{"formula": "CuGa0.375B0.625Se2", "sg": "I-42d", "case": "random solid solution", "xc": "HSE", "calculated gap bowing [eV]": 1.08}